1. gas-phase reaction SiH3(CF3) → SiH2 + CHF3: PBE0-D3(BJ) (remark: the same calculation in ωB97M-V missed its lab check) activation enthalpy at 298 K (one step) 289.0 kJ/mol, activation entropy at 298 K and 1 bar (one step) 11 J/(mol K)
2. gas-phase reaction CoF2 + SiH4 → CoHF + SiH3F: PBE0-D3(BJ) (remark: not checked against measurements; oxidative addition wasn't searched) activation enthalpy at 298 K (one step, from separated reactants) 16.7 kJ/mol, activation entropy at 298 K and 1 bar (one step, from separated reactants) -113 J/(mol K)
3. gas-phase protolysis TiCpCl3 + CH3OH → Ti(CH3O)CpCl2 + HCl: PBE0-D3(BJ)//ωB97X-D3(BJ) (remark: the same calculation in ωB97M-V missed its lab check on activation energies) activation enthalpy at 298 K (from separated reactants, singlet path) 28.1 kJ/mol
4. gas-phase reaction Si(CH3)3(N(CH3)2) + SiF(OH)(OSiH3)2 → Si(CH3)3(OSiF(OSiH3)2) + HN(CH3)2, second reactant: a molecular model of a silanol beside a fluoride; surface modeled: silica: PW6B95-D3(BJ)//ωB97X-D3(BJ) (remark: not checked against measurements) activation enthalpy at 298 K (from separated reactants, singlet path) 15.6 kJ/mol
5. gas-phase reaction Si(OEt)4 → SiH(OEt)3 + MeCHO: r2SCAN-D4//PBE0-D3(BJ) (remark: not checked against measurements) activation enthalpy at 298 K (one step) 283.7 kJ/mol
6. vapor-phase conversion of MoCl₄ and SiH₂Cl₂ into MoHCl₃ and SiHCl₃ by exchange of ligands: PBE0-D3(BJ)//ωB97X-D3(BJ) (ωB97X-V for some structures) (remark: not checked against measurements) activation enthalpy at 298 K (from separated reactants, triplet path) 76.5 kJ/mol
7. vapor-phase conversion of WO₂Cl₂ and CH₃ into WO₂Cl and CH₃Cl by an abstraction mechanism: PBE0-D3(BJ)//ωB97X-D3(BJ) (remark: the same calculation in ωB97M-V missed its lab check on activation energies; the saddle lies below the separated products; strong spin-orbit coupling is left out) activation enthalpy at 298 K (from separated reactants, doublet path) 48.7 kJ/mol
8. the gas-phase reaction Zr(NEt2)4 + H2S → Zr(NEt2)3(SH) + HNEt2: PBE0-D3(BJ) (remark: not checked against measurements; the barrier from the reactants' complex may be much higher) activation enthalpy at 298 K (one step, from separated reactants) -9.2 kJ/mol, activation entropy at 298 K and 1 bar (one step, from separated reactants) -170 J/(mol K)
9. gas-phase reaction Al(CH3CH(CH3)O)(N(CH3)2)2 → AlH(N(CH3)2)2 + CH3C(CH3)O: r2SCAN+rVV10//PBE0-D3(BJ) (remark: the same calculation in ωB97M-V missed its lab check on main-group barriers; the saddle lies below the separated products) activation enthalpy at 298 K (one step) 137.2 kJ/mol
10. gas-phase reaction Sc(NMe2)3 + NH3 → Sc(NH2)(NMe2)2 + HNMe2: ωB97M(2)//PBE0-D3(BJ) (remark: not checked against measurements; the saddle lies below the separated products; the reactants first form a complex; the barrier from the reactants' complex may be much higher) activation enthalpy at 298 K (one step, from separated reactants) -52.9 kJ/mol
11. gas-phase conversion of SiCl₄ to SiCl₃OCH(CH₃)₂ via protonolysis by CH₃CH(CH₃)OH with release of HCl: CCSD(T)//ωB97X-D3(BJ) (remark: the same calculation in ωB97M-V missed its lab check on activation energies; part of the path wasn't followed, so the barrier may be higher) activation enthalpy at 298 K (from separated reactants, singlet path) 60.3 kJ/mol
12. oxidative addition reaction Rh(acac)(CO) + CH₃OH → RhH(CH₃O)(acac)(CO) in the gas phase, acac: acetylacetonate: PBE0-D3(BJ)//ωB97X-D3(BJ) (remark: the same calculation in ωB97M-V missed its lab check on activation energies) activation enthalpy at 298 K (from separated reactants, singlet path) 7.9 kJ/mol
13. the gas-phase reaction C6H5NH2 + cyclo[OSiH2OSiH2] → C6H5NHSiH2OSiH2OH, second reactant: a molecular model of a siloxane ring of two Si; surface modeled: silica: r2SCAN-D4//ωB97X-D3(BJ) (remark: not checked against measurements) activation enthalpy at 298 K (from separated reactants, singlet path) 39.1 kJ/mol
14. gas-phase reaction La(vinyl)3 → LaH(vinyl)2 + C2H2: ωB97M(2)//PBE0-D3(BJ) (remark: not checked against measurements; the saddle lies below the separated products) activation enthalpy at 298 K (one step) 151.3 kJ/mol
15. gas-phase reaction Ge(OiPr)4 → Ge(OH)(OiPr)3 + propene: r2SCAN-D4//PBE0-D3(BJ) (remark: not checked against measurements) activation enthalpy at 298 K (one step) 222.5 kJ/mol
16. vapor-phase conversion of Al(CH₃)₃ and Si₂H₆ into AlH(CH₃)₂ and CH₃SiH₂SiH₃ by exchange of ligands: CCSD(T)//ωB97X-D3(BJ) (remark: not checked against measurements) activation enthalpy at 298 K (from separated reactants, singlet path) 90.5 kJ/mol
17. the gas-phase abstraction SiH3I + H → SiH3 + HI: ωB97M-V//ωB97X-D3(BJ) (remark: this method missed its lab check on activation energies) activation enthalpy at 298 K (from separated reactants, doublet path) 28.6 kJ/mol
18. silyl-transfer reaction GaF₃ + SiH₄ → Ga(SiH₃)F₂ + HF in the gas phase: r2SCAN-D4//ωB97X-D3(BJ) (remark: not checked against measurements) activation enthalpy at 298 K (from separated reactants, singlet path) 87.3 kJ/mol
19. gas-phase reaction SiH3CH3 → SiHCH3 + H2: ωB97M(2)//PBE0-D3(BJ) (remark: the same calculation in ωB97M-V missed its lab check on main-group barriers) activation enthalpy at 298 K (one step) 262.7 kJ/mol
20. the gas-phase reaction HfI4 + Si(NH2)4 → Hf(NHSi(NH2)3)I3 + HI, second reactant: a molecular model of an amino group; surface modeled: silicon nitride: r2SCAN-D4//ωB97X-D3(BJ) (remark: not checked against measurements; another of the model's groups binds in the highest saddle, which may lie too low) activation enthalpy at 298 K (from separated reactants, singlet path) -7.5 kJ/mol
21. gas-phase ligand exchange via proton transfer MoCl₄ + HN(CH₃)₂ → Mo(N(CH₃)₂)Cl₃ + HCl: PW6B95-D3(BJ)//ωB97X-D3(BJ) (remark: the same calculation in ωB97M-V missed its lab check on activation energies) activation enthalpy at 298 K (from separated reactants, triplet path) 32.6 kJ/mol
22. gas-phase ligand exchange Si(CH3)3(N(CH3)2) + SiH2Cl2 → SiCl(CH3)3 + SiH2ClN(CH3)2: ωB97M-V//ωB97X-D3(BJ) (remark: not checked against measurements) activation enthalpy at 298 K (from separated reactants, singlet path) 73.7 kJ/mol
23. gas-phase reaction HfI4 + SiH3OH → Hf(OSiH3)I3 + HI, second reactant: a molecular model of a lone silanol, in its smallest model; surface modeled: silica: PW6B95-D3(BJ)//ωB97X-D3(BJ) (remark: not checked against measurements) activation enthalpy at 298 K (from separated reactants, singlet path) -1.1 kJ/mol
24. gas-phase reaction Al(CH3CH(CH3)O)I2 → AlHI2 + CH3C(CH3)O: optB88-vdW//PBE0-D3(BJ) (remark: the same calculation in ωB97M-V missed its lab check on main-group barriers; the saddle lies below the separated products) activation enthalpy at 298 K (one step) 105.8 kJ/mol
25. gas-phase reaction Hf(nPr)Cl3 → HfHCl3 + propene: CCSD(T)//PBE0-D3(BJ) (remark: not checked against measurements; the saddle lies below the separated products) activation enthalpy at 298 K (one step) 116.9 kJ/mol
26. vapor-phase conversion of HfF₄ and Si₂H₆ into HfHF₃ and SiH₃SiH₂F by exchange of ligands: PBE0-D3(BJ)//ωB97X-D3(BJ) (remark: not checked against measurements; the saddle lies below the separated products) activation enthalpy at 298 K (from separated reactants, singlet path) 87.6 kJ/mol
27. gas-phase reaction GeCl3(NHMe) → GeHCl3 + HN=CH2: CCSD(T)//PBE0-D3(BJ) (remark: not checked against measurements) activation enthalpy at 298 K (one step) 324.7 kJ/mol
28. gas-phase reaction Ga(OiPr) → Ga(OH) + propene: CCSD(T)//PBE0-D3(BJ) (remark: not checked against measurements) activation enthalpy at 298 K (one step) 265.4 kJ/mol
29. silyl-transfer reaction MoOCl₃ + SiH₄ → MoO(SiH₃)Cl₂ + HCl in the gas phase: CCSD(T)//ωB97X-D3(BJ) (remark: not checked against measurements; its basis overbinds saddles with such heavy atoms, so the barrier is probably too low) activation enthalpy at 298 K (from separated reactants, doublet path) 104.3 kJ/mol
30. the gas-phase reaction Rh(thd)(C2H4)2 + H2 → RhH(C2H4)2 + Hthd, thd: 2,2,6,6-tetramethyl-3,5-heptanedionato: PBE0-D3(BJ) (remark: not checked against measurements; the saddle lies below the separated products; oxidative addition wasn't searched) activation enthalpy at 298 K (one step, from separated reactants) 109.3 kJ/mol, activation entropy at 298 K and 1 bar (one step, from separated reactants) -92 J/(mol K)
31. the gas-phase reaction BH3 + H2S → BH2(SH) + H2: CCSD(T)//PBE0-D3(BJ) (remark: not checked against measurements; the barrier from the reactants' complex may be much higher) activation enthalpy at 298 K (one step, from separated reactants) 22.3 kJ/mol
32. the gas-phase reaction Hf(iPr)Cl3 → HfHCl3 + propene: ωB97M-V//PBE0-D3(BJ) (remark: not checked against measurements) activation enthalpy at 298 K (one step) 125.1 kJ/mol, Gibbs energy of activation at 298 K and 1 bar (one step) 129 kJ/mol, Gibbs energy of activation at 500 K and 1 bar (one step) 131 kJ/mol, Gibbs energy of activation at 700 K and 1 bar (one step) 133 kJ/mol